At the Stillinger-Weber (force field) level, CdHg4Te5 (space group I-4m2) shows an elastic constant C44 of 18.58 GPa, a Poisson's ratio (Hill average) of 0.338, a longitudinal speed of sound in a polycrystal of 2.871 km/s, a transverse speed of sound in a polycrystal of 1.422 km/s and an elastic Debye temperature of 147.0 K.
At the PBEsol level, YSc₄AlN₆ (space group P3̄m1, trigonal) shows an elastic constant C44 of 143.6 GPa, a Poisson's ratio (Hill average) of 0.218, a longitudinal speed of sound in a polycrystal of 9.237 km/s, a transverse speed of sound in a polycrystal of 5.547 km/s and an elastic Debye temperature of 816.1 K.
According to SevenNet-0+D3(BJ) (machine-learned potential), Cs3Rb2LiSb2 (space group R-3m) has an elastic constant C44 of 3.37 GPa, a Poisson's ratio (Hill average) of 0.287, a longitudinal speed of sound in a polycrystal of 2.016 km/s, a transverse speed of sound in a polycrystal of 1.103 km/s and an elastic Debye temperature of 103.5 K.
At the PET-OMat-S (machine-learned potential) level, TaNiTi2 (space group P4/mmm) shows an elastic constant C44 of 77.67 GPa, a Poisson's ratio (Hill average) of 0.347, a longitudinal speed of sound in a polycrystal of 4.950 km/s, a transverse speed of sound in a polycrystal of 2.393 km/s and an elastic Debye temperature of 320.3 K.
According to LDA, GaB₃As₃Sb (space group P3m1, trigonal) has an elastic constant C44 of 66.66 GPa, a Poisson's ratio (Hill average) of 0.224, a Vickers hardness (empirical estimate) of 11.34 GPa, a longitudinal speed of sound in a polycrystal of 6.091 km/s, a transverse speed of sound in a polycrystal of 3.634 km/s and an elastic Debye temperature of 471.5 K.
According to SevenNet-l3i5 (machine-learned potential), LuHfN (space group P-6m2) has an elastic constant C44 of 14.48 GPa, a Poisson's ratio (Hill average) of 0.378, a longitudinal speed of sound in a polycrystal of 3.501 km/s, a transverse speed of sound in a polycrystal of 1.548 km/s and an elastic Debye temperature of 202.6 K.
At the r2SCAN level, Mn₂Bi (space group P4/nmm, tetragonal) (remark: not the ground state; doubtful) shows an elastic constant C44 of 21.54 GPa, a Poisson's ratio (Hill average) of 0.270, a longitudinal speed of sound in a polycrystal of 3.183 km/s, a transverse speed of sound in a polycrystal of 1.786 km/s and an elastic Debye temperature of 217.1 K.
At the PET-MAD-S 1.6 (machine-learned potential) level, In₃PBi₂ (space group P3m1, trigonal) shows an elastic constant C44 of 17.46 GPa, a Poisson's ratio (Hill average) of 0.297, a longitudinal speed of sound in a polycrystal of 3.179 km/s, a transverse speed of sound in a polycrystal of 1.707 km/s and an elastic Debye temperature of 175.4 K.